First-principles data

[PBEsol ΔSCF on r²SCAN+rVV10 geometries] (101) surface of α-cristobalite SiO₂ with a single-silanol density of 4.9 nm⁻², Zr atom (in Cl2HOZr; bonded to O and 2 Cl, and to 2 O of the surface) of the adsorbed product of the step O-ZrCl3* + H2O → O-ZrCl2(OH)* + HCl (earlier: ZrCl4 binds at O-H and loses Cl as HCl), θ = 0.61 nm⁻² (remark: not checked against measurements; the product may have lower forms; less sure for a transition metal in a compound): core-level Zr 3d5/2 binding-energy shift (relative to Zr bonded to 4 Cl in gaseous ZrCl4) = -1.42 eV
[HSE06 ΔSCF on r²SCAN+rVV10 geometries] hydroxylated monoclinic ZrO2(-111), with 4.5 bridging OH per nm², surface Zr atom (bonded to 6 O; 1.8 Å below the adsorbate-free surface's top heavy atom) beside reacted XeF2 (split into Xe (with no bond to the surface) and 2 × F (on Zr)), coverage 0.75 per nm² (remark: its lab check passed, but had no case like this; other products may be lower; less sure for a transition metal in a compound): core-level Zr 3d5/2 binding-energy shift (relative to the substrate's own line) = 0.01 eV